DFT results

With HSE06+D3, we obtain for HP3-silicon disulfide a net moment of 0.00 μB per atom. Calculations on vaterite lutetium borate (C2/c, monoclinic) with PBE0 yield a theoretical band gap of 8.12 eV. With Boltzmann equation in PET-OMat, on a structure that the potential relaxed and DFT didn't, we obtain for BaMnO6SrU (Pc, monoclinic) (temperature: 300) a mean lattice thermal conductivity at 300 K by the Boltzmann equation in a learned potential of 1.92 W/(m K), a lattice thermal conductivity in its best direction at 300 K by the Boltzmann equation in a learned potential of 2.05 W/(m K), a lattice thermal conductivity in its worst direction at 300 K by the Boltzmann equation in a learned potential of 1.82 W/(m K), a ratio of the best direction's lattice thermal conductivity to the worst's at 300 K by the Boltzmann equation in a learned potential of 1.13, a mean lattice thermal conductivity with one isotope of each element at 300 K by the Boltzmann equation in a learned potential of 1.92 W/(m K) and a mean width of the phonons, as a share of their frequency, at 300 K by the Boltzmann equation in a learned potential of 4.64 %. Calculations on Cr3Hf4Na2O24Si3 (P-1, triclinic) with HSE06 yield a theoretical least direct gap of 1.17 eV. Calculations on B20 CoSi (P213) with r²SCAN yield a volume of 10.5 Å³ per atom. Calculations on OF2 (oxygen difluoride) (Aea2, orthorhombic) with PBE0 yield a volume of 20.5 Å³ per atom. Calculations on MoO11Sn4 (P-1, triclinic) with HSE06 yield a theoretical least direct gap of 3.34 eV and a theoretical band gap with spin-orbit coupling of 3.34 eV. Calculations on Al4Be2Co (Cmcm, orthorhombic) with r²SCAN yield a density of 3.32 g/cm³, an energy above competing phases of 283 meV/atom, a cohesive energy of 3.78 eV/atom and a states at Fermi level of 0.19 per eV per atom. Calculations on Mg2Ni3O6 (C2, monoclinic) with r²SCAN+U yield an energy of formation of -1.73 eV per atom. With r²SCAN, we obtain for Ca2Fe2N3 (C2/m, monoclinic) a net moment of 0.00 μB per atom. Calculations on MgFe2F6 (Pnnm) (temperature: 300) with Boltzmann equation in r²SCAN+U yield a mean width of the phonons, as a share of their frequency, in r2SCAN+U at 300 K of 3.4 % and a share of the lattice thermal conductivity that is tunnelling between modes at 300 K by the Boltzmann equation in r2SCAN+U of 13.99 %. Experiment gives WO2 (monoclinic, P21/c) a density of 10.8 g/cm³ (298 K). With r²SCAN+U, we obtain for orthorhombic tungsten dioxide a density of 10.94 g/cm³. With r²SCAN+rVV10, we obtain for the (0001) surface plane of BiIrSe2 (R-3m, rhombohedral) a surface energy of 0.60 J/m². Measurements on MgO (Fm-3m) find a bulk modulus of 162.2 GPa (298 K, isothermal). Calculations on MgO (P63/mmc) with r²SCAN yield a bulk modulus of 166 GPa. Calculations on the (331) surface of Ca2Ta2O6F (Fd-3m) with r²SCAN+rVV10 yield a surface energy of 0.97 J/m². With r²SCAN, we obtain for ClHf2N2 (P-3m1, trigonal) a shear modulus of 29 GPa and a Young's modulus of 81 GPa. Calculations on As2SbSn3 (P-3m1, trigonal) with r²SCAN+rVV10 yield a density of 6.92 g/cm³, a cohesive energy of 3.27 eV/atom and a states at Fermi level of 0.322 per eV per atom. Measurements on MgTe (β, wurtzite, P63mc) find a static permittivity of 6.1. With HSEsol, we obtain for B8 magnesium telluride a static permittivity of 17.7. With r²SCAN, we obtain for GaNb2Ti (Ama2, orthorhombic) a theoretical band gap of 0.00 eV. Calculations on CsCu3S2 (P-3m1, trigonal) (temperature: 900, bands: hse06, carriers: holes, doping: 19) with strained cells' levels (r²SCAN, without spin-orbit coupling) yield a holes' deformation potential of 1.0 eV. Calculations on Sc3Cu3Sb4 (I-43d) with r²SCAN yield a static permittivity of 44.2. With HSE06, we obtain for AsGeSi (R-3m, rhombohedral) a theoretical least direct gap of 0.62 eV. Calculations on CaCdS4Si (Ama2, orthorhombic) with r²SCAN+rVV10 yield a theoretical least direct gap of 3.18 eV. Calculations on NiMn5N5 (P4/mmm) with PBEsol yield a density of 6.95 g/cm³, an energy above competing phases of 78 meV/atom and a states at Fermi level of 0.38 per eV per atom.